Calculated properties

* clean Si(001)-2×1 with rebonded SB steps, reaction NH3(g) → NH2* + H* (dissociative adsorption) at the two atoms of the upper terrace's last dimer (bare Si and bare Si), 4.73 nm² cell: r2SCAN+rVV10 (remark: the steps were kept buckled, though a level form with spins is lower in some methods) transition-state interatomic distance of the N–Si bond made in the reaction 1.85 Å, transition-state interatomic distance of the H–Si bond made in the reaction 1.81 Å, d(N–H) at the TS (bond cleaved) 1.42 Å, minimum possible magnitude of the imaginary frequency at the saddle point 1412 cm⁻¹